When Fe5Ni6Ge [P4/mmm] is calculated with r²SCAN, the shear modulus G is 74 GPa and the Young's modulus of elasticity is 197 GPa.

We ran PBEsol on Fe2 Pb1 Sc6 [Immm, orthorhombic] and found that its shear modulus G is 40 GPa and its Young's modulus of elasticity is 103 GPa.

We ran r²SCAN on Cd1 Mg2 O3 [P-3m1, trigonal] and found that its shear modulus G is 90 GPa and its Young's modulus of elasticity is 227 GPa.

When orthorhombic CdP2 is calculated with r²SCAN+rVV10, the shear modulus G is 30 GPa and the Young's modulus of elasticity is 77 GPa.

When α-Ti3SiC2 is calculated with r²SCAN, the shear modulus G is 148 GPa and the Young's modulus of elasticity is 354 GPa. In experiments on Ti3SiC2 (P63/mmc), the shear modulus is 133 GPa and the Young's modulus is 320 GPa (approximate value).

When ordered Ba0.5Sr0.5Pb3 [R-3m, rhombohedral] is calculated with r²SCAN, the shear modulus G is 13 GPa and the Young's modulus of elasticity is 34 GPa.

When In5 S6 Tl1 [P21/m, monoclinic] is calculated with r²SCAN, the shear modulus G is 19 GPa and the Young's modulus of elasticity is 49 GPa.

When Hg3 Li4 Sb1 [I4/mmm, tetragonal] is calculated with r²SCAN+rVV10, the shear modulus G is 20 GPa and the Young's modulus of elasticity is 50 GPa.

We ran r²SCAN on Sc7Si2Te2 [Imm2] and found that its shear modulus G is 43 GPa and its Young's modulus of elasticity is 109 GPa.

When Al6 Co1 Ga2 [P-62m, hexagonal] is calculated with r²SCAN, the shear modulus G is 44 GPa and the Young's modulus of elasticity is 113 GPa.

When ordered MoAs0.5P1.5 [Cm, monoclinic] is calculated with r²SCAN, the shear modulus G is 127 GPa and the Young's modulus of elasticity is 306 GPa.

When BaS3 [P-421m] is calculated with r²SCAN, the shear modulus G is 23 GPa and the Young's modulus of elasticity is 58 GPa.